First-principles data

Calculations on substitutional Ge on the Y site complexed with an Y vacancy (Ge_Y–V_Y) in bixbyite Y2O3 (in its lowest form at each charge) with DD-r2SCAN (remark: not checked against measurements) yield a lowest eigenvalue of the elastic dipole tensor in charge state -2, with the Fermi level at the VBM (positive for lattice expansion) of -8.6 eV, a P2 (principal elastic dipole components ordered P1 ≤ P2 ≤ P3, positive = expansive), q = -2, EF = E_VBM of 4.0 eV and an elastic dipole tensor, max. principal value (q = -2, EF at VBM, > 0 for expansion) of 17.1 eV.
Calculations on an O atom (bonded to 4 Zn; 3.76 Å from the defect) at interstitial H (charge +1; as a hydroxyl; nearest metals Zn at 2.3 Å, Zn at 2.4 Å, Zn at 2.6 Å, Zn at 2.7 Å and Zn at 2.8 Å) in amorphous indium-zinc oxide (1:5 In:Zn) with r²SCAN (remark: such values missed their lab check; a learned potential made the glass; includes a lasting rearrangement of the glass) yield a ¹⁷O quadrupole coupling constant (C_Q) of -2.10 MHz and an asymmetry ηQ of the quadrupole coupling tensor of 0.78.